Calculated properties

HSE06 predicts that a Bi-for-Al substitution in Al6Ge5 (R-3c, #167) (4.17% Bi doping) (remark: doubtful) has a calculated widest gap near the Fermi level of 0.309 eV and a calculated gap between filled and empty levels of 0.309 eV.
HSE06 gives a C atom occupying a Sb lattice site (C_Sb) in monoclinic SbTeSe (#12) (substitution level 1/12) a calculated widest gap near the Fermi level of 0.438 eV and a calculated gap between filled and empty levels of 0.000 eV.
HSE06 predicts that orthorhombic HfTi2GeO8 (#71) has a calculated widest gap near the Fermi level of 3.516 eV and a calculated gap between filled and empty levels of 3.516 eV.
HSE12 gives a Co atom occupying a Ru lattice site (Co_Ru) in trigonal Ba3Ru2NiO9 (#164) (substitution level 1/4) (remark: not the ground state; doubtful: the cell isn't fully relaxed) a calculated widest gap near the Fermi level of 0.811 eV, a calculated gap between filled and empty levels of 0.000 eV, a net spin moment of the cell of 15 μB and a largest spin moment on one atom of 3.029 μB.
HSE06 gives a neutral Ru vacancy (site 2 of 3) in Ti2Ru3Sb2 (R3m) (28-atom cell) a calculated widest gap near the Fermi level of 0.547 eV and a calculated gap between filled and empty levels of 0.000 eV.
GGA-PBEsol gives an O atom occupying a S lattice site (O_S) (next to 1 Ag, 2 Sc and 1 Zr) in orthorhombic ScAgZrS4 (#74) (substitution level 1/16) a calculated widest gap near the Fermi level of 0.450 eV and a calculated gap between filled and empty levels of 0.450 eV.
PBEsol+D3(BJ) predicts that a Ge atom occupying a C lattice site (Ge_C) in monoclinic CdC2O4 (#14) (substitution level 1/8) has a calculated widest gap near the Fermi level of 2.949 eV and a calculated gap between filled and empty levels of 2.949 eV.
r²SCAN predicts that the neutral Si vacancy (V_Si) in monoclinic SrCaSiO4 (#11) (periodic cell with 28 atoms) has a calculated widest gap near the Fermi level of 3.306 eV and a calculated gap between filled and empty levels of 3.306 eV.
HSE06 predicts that neutral antisite Cd on the Pb sublattice (Cd_Pb) (site 2 of 3) in triclinic Pb3Cd3S5Se (#1) (periodic cell with 24 atoms) has a calculated widest gap near the Fermi level of 1.662 eV and a calculated gap between filled and empty levels of 1.662 eV.
vdW-DF-cx gives a Se atom occupying a Te lattice site (Se_Te) in trigonal GeBiTe3 (#162) (substitution level 1/18) a calculated widest gap near the Fermi level of 0.408 eV and a calculated gap between filled and empty levels of 0.408 eV.
SCAN0 predicts that the neutral As vacancy (V_As) (site 4 of 4) in rhombohedral InAl5As6 (#146) (periodic cell with 24 atoms) (remark: doubtful) has a calculated widest gap near the Fermi level of 0.623 eV and a net spin moment of the cell of 1 μB.
rev-vdW-DF2 gives Br substituting for Se (4-fold site) in BaScCuSe3 (Cmcm) (1 in 18) a calculated widest gap near the Fermi level of 0.718 eV and a calculated gap between filled and empty levels of 0.000 eV.